Computed values

Q: What does r²SCAN+rVV10 give for the reaction Ru(dmpd)2 → C14H21Ru* + H* (by C-H scission; Ru(dmpd)2 = bis(2,4-dimethylpentadienyl)ruthenium) on bare C54-TiSi2(001) (1.57 nm² cell) (remark: this method missed its lab check on barriers; a higher saddle may lie on the way; other bonds change too; the slab has a lower form)?
A: The ΔETS (vs. separated reactants) is -2.40 eV.